First-principles data

* NiRu2Ir6 [C2/m]: DFT (r2SCAN) enthalpy of formation -0.01 eV per atom
* CuNiMnO4 [Imma]: r2SCAN+U enthalpy of formation -1.36 eV per atom
* Sr5MnS6 [C2/m]: r2SCAN+rVV10 enthalpy of formation -2.19 eV per atom
* TiTa2Pt [P42/mmc]: DFT (r2SCAN) enthalpy of formation -0.57 eV per atom